We ran r2SCAN+rVV10 on the band of the O-H stretch of weakly hydrogen-bonded OH bonded to Si (the lower in wavenumber of 2 such; one mode per cell) at the reacting site before the step Hf-O-H* + ZrCl4 → Hf-O-ZrCl3* + HCl (earlier: HfCl4 binds at O-H and loses Cl as HCl, then H2O replaces the grafted group's Cl with OH, releasing HCl (three times)) on α-cristobalite SiO₂(101) surface with 4.9 single silanol groups per nm² (1.6 nm² supercell) and found that its average bond length for the stretching mode is 0.969 angstrom, its interatomic force constant along the bond axis, from the Cartesian Hessian is 46.8 eV/Å² and its HB length (H...O) is 2.29 angstrom.
When the tin tantalum sulfide SnTa₃S₆ in P6₃/mcm (r²SCAN geometry) is calculated with r2SCAN + Boltzmann transport with a constant mean free path (remark: this method missed its lab check; so anisotropic that a polycrystal's value can lie far from the mean), the weak-field ordinary Hall coefficient at 295 K with the magnetic field along the a axis is 10.2 ×10⁻¹⁰ m³/C, the ordinary Hall coefficient R0 in the low-field limit (T = 295 K, H ∥ c, negative for electrons) is 15.6 ×10⁻¹⁰ m³/C and the directionally averaged low-field Hall coefficient R0 at T = 295 K is 12.0 ×10⁻¹⁰ m³/C.
When the gas-phase ion-pair formation e⁻ + HfCl3(OEt) → HfCl3⁻ + OEt⁺ (rearranged) + e⁻ is calculated with ωB97M-V//ωB97X-D3(BJ) (remark: not checked against measurements), the thermochemical threshold at 0 K is 10.28 eV.
When the 11 O atoms (those within 4 Å of the defect) at interstitial H (charge -1; as H on metal; nearest metals Ga at 1.6 Å, Ga at 2.1 Å, Ga at 3.0 Å, Ga at 3.1 Å and Zn at 3.3 Å) in amorphous gallium zinc oxide with an atomic Ga:Zn ratio of 5:1 is calculated with r2SCAN meta-GGA (remark: not checked against measurements; a learned potential made the glass; usually not the lowest form at this charge; includes a lasting rearrangement of the glass; without the cell's charged background, about 0.2 eV higher per unit of positive charge), the average initial-state O 1s BE shift vs. the same atoms in the defect-free cell is -0.06 eV.
When an H atom (neighbours Ga at 1.68 Å (which has 4 O), In at 2.00 Å (5 O); nearest O at 2.52 and 2.54 Å; H at 2.20 Å) at an O vacancy holding two H (charge +1; as two H on metals; the missing O was bonded to 1 In and 3 Ga; nearest metals Ga at 2.1 Å, Ga at 2.3 Å, In at 2.3 Å, Ga at 2.9 Å and In at 3.6 Å) in amorphous indium gallium oxide with an atomic In:Ga ratio of 1:5 is calculated with LAK on r2SCAN geometries (remark: a learned potential made the glass; the structure isn't a minimum in HSE06; this form is never the stable one in HSE06), the integrated s spin density within the atom's PAW sphere is 0.019 electrons.
We ran r2SCAN+rVV10 with PBEsol's Born charges and ε∞ on perovskite-type PbHfO₃ (R3c symmetry, cell clamped at its zero-stress size and shape, pseudocubic a ≤ b ≤ c, single domain, T = 0 K) (remark: not checked against measurements; the cell is polar, so this may be a frozen ferroelectric's response) and found that its min. principal dielectric constant (static) is 52.5, its intermediate principal component of the diagonalized static dielectric tensor is 99.2 and its largest principal static dielectric constant is 101.
We ran RPBE ΔSCF on r2SCAN+rVV10 geometries on an O atom (bonded to C, and to W of the surface; accepting an H bond from O) of intact adsorbed hexafluoroacetylacetone (enol) on clean W(110) (at a coverage of 0.88/nm²) (remark: its lab check passed, but had no case like this) and found that its BE(O 1s) relative to the Fermi edge with single-line experimental calibration is 531.17 eV.
When gaseous Al2Cl6 (name: aluminium trichloride dimer) is calculated with ωB97M-V//ωB97X-D3(BJ) (remark: not checked against measurements), the adiabatic EA (anion rearranges during geometry optimization) is 1.38 eV.
We ran HSE06 hybrid DFT on a H–F defect pair (Hᵢ–Fᵢ) in monoclinic zirconia (charge +1, spin 1/2, about C1 symmetry, nucleus: Zr with 7 O at 2.06 to 2.33 Å and 1 F at 2.25 Å, 2.23 Å from the atom with the most spin) (remark: the isotropic part is numerically unsure by about 3 MHz; the isotropic part lacks core polarization) and found that its a_iso(⁹¹Zr) is 3.92 MHz.
When the reaction O-H* + Hf(NEtMe)4 → O-Hf(NEtMe)3* + HNEtMe (Hf(NEtMe)4 = tetrakis(ethylmethylamido)hafnium) at a full inhibitor layer of aniline (bound by aniline + OH* → C6H6N* + H2O; 4.2 per nm²), less one molecule per cell, on amorphous HfO₂ with 6.7 OH/nm² (1.19 nm² surface unit cell) is calculated with HSE06-D3(BJ)//r2SCAN+rVV10 (remark: not checked against measurements; a surface atom is drawn up, over an unknown barrier; an unconfirmed saddle; crowded by its periodic images; one patch of a glass that a learned potential made), the Ea from the adsorbed state is 1.32 eV.
When the addition channel of the gas-phase VOCl₃ + BH₃ reaction leading to VH(BH₂O)Cl₃ is calculated with r2SCAN-D4 on a saddle from the learned potential OrbMol-v2 (remark: not checked against measurements; DFT didn't confirm this saddle), the electronic energy of the transition state for step 1 of 2 on the singlet pathway relative to the separated reactants is -37.0 kJ/mol.
When a Zn atom (neighbours O at 1.90, 1.99, 2.01 and 2.13 Å; H at 1.74 Å; nearest metal Zn at 2.96 Å; 1.74 Å from the defect) at interstitial H (charge 0; as H on metal; nearest metals Zn at 1.7 Å, Zn at 1.8 Å, Ga at 2.9 Å, Ga at 3.0 Å and In at 3.1 Å) in amorphous In-Ga-Zn-O (In:Ga:Zn = 1:4:1) is calculated with r2SCAN meta-GGA (remark: a learned potential made the glass; the structure isn't a minimum in HSE06; the isotropic part lacks core polarization; this form is never the stable one in HSE06), the ⁶⁷Zn isotropic hf coupling is -47.0 MHz, the principal ⁶⁷Zn HFCC (smallest in magnitude) is -31.8 MHz, the ⁶⁷Zn hyperfine principal value (intermediate in magnitude) is -43.2 MHz and the ⁶⁷Zn hyperfine coupling Azz (largest-magnitude principal value) is -65.9 MHz.
When an In atom (bonded to 5 O at 2.10 to 2.19 Å) in amorphous In-Ga-Zn-O (In:Ga:Zn = 10:1:1) (quenched structure 1, no defects) is calculated with r2SCAN with semicore states (remark: such values missed their lab check, which had only other elements; a learned potential made the glass), the ¹¹⁵In quadrupolar coupling constant C_Q is 204 MHz.
When the aqueous [Hf(C₅H₇O₂)(OH)(H₂O)₄]²⁺ ion (pentagonal bipyramidal, singlet, ligand bound by 2 carbonyl O; ligand, in any protonation state: acetylacetonate) is calculated with B3LYP-D4/C-PCM with no outer waters, the length of the O–H bond to the most positive H atom is 0.972 angstrom, the ZPE is 583.1 kJ/mol and the CN of Hf is 7.
We ran DLPNO-CCSD(T)/CBS//B3LYP-D4 plus ωB97M-V/SMD solvation on the aqueous cleavage of the Ge-H bond of Ge(SiH3)(OH)2-H (a cluster model of SiGe) by OH⁻ (3 further explicit waters, etchant at 1 mol/L, an alternative to the lowest path found, associative path) (remark: this method missed its lab check; ωB97M-V's barriers for Ge and SiGe are far above those from measured etch rates) and found that its Gibbs free energy barrier at 25 °C (largest rise from the reactants or any preceding minimum) is 108.8 kJ/mol.
We ran r2SCAN on HSE06 geometries on Cr replacing Si (Cr_Si) in 4H-silicon carbide in P6₃mc (4H polytype, charge -1, spin 3/2, on the quasi-cubic site of Si, about Cs symmetry, nucleus: C with 3 Si at 1.85 to 1.86 Å and 1 Cr at 2.02 Å, 2.02 Å from the atom with the most spin) and found that its net spin within the atom's Voronoi cell is -0.020 electrons.
When one Mo atom filling a single Co vacancy 4.3 Å beneath the Co/Si-terminated (100) facet of CoSi is calculated with rev-vdW-DF2 (remark: this method missed its lab check on pure metals; the clean slab may be magnetic), the reaction energy for substituting Mo for Co, consuming solid Mo and forming ferromagnetic solid Co is 1.90 eV.
When Zn and Hf co-doped wurtzite AlN (12.5% and 12.5% of cation sites, respectively) (unstressed, one Al₃₆Zn₆Hf₆N₄₈ SQS, uniform polarity inversion across the flat-layer hexagonal state) is calculated with DFT-LDA (remark: not checked against measurements), the ferroelectric switching barrier is 134.4 meV per formula unit, the ΔE between final and initial polarization states, E_final − E_initial, with dopants kept on their original sites is -8.0 meV per formula unit and the spontaneous polarization Ps (half the switched charge along c) is 122.3 μC/cm².
We ran RPBE//rev-vdW-DF2 on the elementary step cyclo[C(CHCH₃)CHCHCHCHCH]* + O* -> cyclo[C(CHCH₂)CHCHCHCHCH]* + OH* on the Ru(0001) surface and found that its E_act vs. separately adsorbed reactants is 1.73 eV.
When the gas-phase reaction WCl3(OH)3 → WCl3(OH)2 + OH is calculated with PBE0-D3(BJ), the length of the W-O bond to the dissociating ligand before dissociation is 1.856 angstrom, the summed Wiberg-Mayer bond order to the departing ligand is 1.01, the relaxed force constant of the bond that breaks is 378 N/m, the atoms-in-molecules (AIM) charge on the leaving ligand in the reactant is -0.46 e and the bond snapping energy (electronic, unrelaxed fragments) is 430 kJ/mol.
When B replacing In (B_In) in ZnInGaO₄ (indium gallium zinc oxide) in R3m (ordered structural model, 1×10²⁰ neutral defects per cm³, boron displaced from the lattice site on relaxation, like an interstitial with an adjacent vacancy) is calculated with PBEsol (partly with r2SCAN force constants) + T-matrix and Boltzmann transport (remark: the same calculation in r2SCAN missed its lab check; the real, disordered material conducts heat much less well), the average phonon-defect scattering rate at 0.5 THz due to force-constant changes only is 0.13 ns⁻¹, the average phonon-defect scattering rate at 1 THz due to force-constant changes only is 2.1 ns⁻¹, the average phonon-defect scattering rate at 1.5 THz due to force-constant changes only is 13 ns⁻¹, the average phonon-defect scattering rate at 2 THz due to force-constant changes only is 41 ns⁻¹, the average phonon-defect scattering rate at 3 THz due to force-constant changes only is 120 ns⁻¹ and the average phonon-defect scattering rate at 4 THz due to force-constant changes only is 110 ns⁻¹.
When the activated complex of the gas-phase reaction in which Si₂Cl₆ silylates BCl₃ to yield BCl₂SiCl₃ and SiCl₄ (singlet reaction channel) is calculated with ωB97X-D3(BJ), the imaginary-mode wavenumber (magnitude) is 155 cm⁻¹, the Cl–Si bond length (additional bond between the reactants) is 2.59 angstrom, the Mayer bond order for the additional inter-reactant Cl-Si bond is 0.33, the B–Si bond length (additional bond between the reactants) is 2.38 angstrom, the Mayer bond order for the additional inter-reactant B-Si bond is 0.28 and the sum of Hirshfeld charges on the atoms of the first reactant is -0.03 e.
When substitutional Sn on the W site next to S vacancy in freestanding 2H-WS₂ monolayer is calculated with HSE06 hybrid DFT (remark: not checked against measurements), the formation energy when neutral (from α-Sn, bcc W and α-S) is 7.53 eV.
When TiN (titanium nitride) in Fm-3m (tensile axis ∥ [111], all other σij = 0) is calculated with DFT (PBEsol) (remark: past the first instability in r2SCAN), the true stress at 17.5% elongation is 67.0 GPa, the true stress at 20% elongation is 74.5 GPa, the true stress at 22.5% elongation is 81.3 GPa, the true stress at 25% elongation is 87.4 GPa, the true stress at 27.5% elongation is 92.9 GPa and the true stress at 30% elongation is 97.8 GPa.
When the decomposition of CH₄* into CH₃* and H* over Ni/Si-terminated NiSi(010) (lattice constants ordered b < a < c) is calculated with harmonic transition-state theory on optB88-vdW//rev-vdW-DF2 (remark: the same calculation in rev-vdW-DF2 missed its lab check on barriers), the decadic logarithm of the forward rate coefficient in s⁻¹ at 200 °C is -2.6, the decadic logarithm of the forward rate coefficient in s⁻¹ at 300 °C is -0.4, the decadic logarithm of the forward rate coefficient in s⁻¹ at 400 °C is 1.1, the 300 °C reverse rate constant per site at unit coverages, log10(k/s⁻¹) is -2.6 and the base-10 logarithm of the reactive sticking coefficient at 300 °C is -11.6.
We ran PBEsol with spin–orbit coupling + a Boltzmann-Landauer line model on a polycrystalline CsCl-type IrAl interconnect line with a 1 nm nonconducting liner (trench twice as deep as wide, 295 K, diffuse walls, no grain boundaries) (remark: not checked against measurements; some of the line model's inputs missed their lab checks; the functionals differ widely on the bulk resistivity) and found that its line resistance (12 nm trench width) is 1060 Ω/μm.
We ran PBE0-D3(BJ) on the gas-phase reaction YCp2(SiMe3) → YCp2 + SiMe3 (remark: not checked against measurements) and found that its bond dissociation enthalpy, ΔH_298 is 239.3 kJ/mol and its ΔS of reaction at T = 298 K and p = 1 bar is 168 J/(mol K).
When LuNi₂B₂C (lutetium nickel borocarbide) in I4/mmm (r²SCAN geometry) is calculated with LAK + Boltzmann transport with a constant relaxation time (remark: the same calculation in r2SCAN missed its lab check on Hall coefficients for a constant mean free path), the weak-field ordinary Hall coefficient at 295 K with the magnetic field along the a axis is -1.47 ×10⁻¹⁰ m³/C, the ordinary Hall coefficient R0 in the low-field limit (T = 295 K, H ∥ c, negative for electrons) is -1.42 ×10⁻¹⁰ m³/C and the directionally averaged low-field Hall coefficient R0 at T = 295 K is -1.45 ×10⁻¹⁰ m³/C.
We ran HSE06 (partly with r2SCAN force constants) + T-matrix and Boltzmann transport on a substitutional O atom (O_C) in cubic diamond (carbon) (charge state -2, free-carrier scattering neglected, defect concentration 1 × 10²⁰ cm⁻³) (remark: the same calculation in r2SCAN missed its lab check on dopants that give free carriers; from a small supercell, whose images affect the defect strongly) and found that its lattice thermal conductivity (T = 300 K, boundary mean free path Λb = 20 nm) is 62.3 W m⁻¹ K⁻¹, its lattice thermal conductivity (T = 300 K, boundary mean free path Λb = 100 nm) is 162 W m⁻¹ K⁻¹ and its lattice thermal conductivity (T = 300 K, boundary mean free path Λb = 1000 nm) is 319 W m⁻¹ K⁻¹.
When the gas-phase reaction V(OMe)4 → V(OMe)3 + OMe is calculated with a collision-limit estimate on PBE0-D3(BJ) (remark: not checked against measurements), the common logarithm of an upper bound on the high-pressure-limit rate constant in s⁻¹ at 200 °C is -16.2, the common logarithm of an upper bound on the high-pressure-limit rate constant in s⁻¹ at 300 °C is -10.0 and the common logarithm of an upper bound on the high-pressure-limit rate constant in s⁻¹ at 400 °C is -5.6.
When OH adlayer on Si-terminated C54-TiSi₂(111) (1.36 nm² surface supercell) is calculated with optB88-vdW//rev-vdW-DF2 (remark: not checked against measurements; the surface itself rearranges; at best metastable in rev-vdW-DF2; lies above a mixture of thinner and denser layers in rev-vdW-DF2; may be far too high, as forms that rebuild the surface were set aside), the average formation energy per adsorbate at a coverage of 16.1 nm⁻², relative to gas-phase H₂O and H₂ is -1.03 eV.
We ran optB88-vdW//rev-vdW-DF2 on the reaction AlCpCl* → Al(Cp)* + Cl* on Al-terminated Al3Ti(110) (remark: the same calculation in rev-vdW-DF2 missed its lab check) and found that its ETS − EIS, with the adsorbed reactant as initial state is 0.29 eV.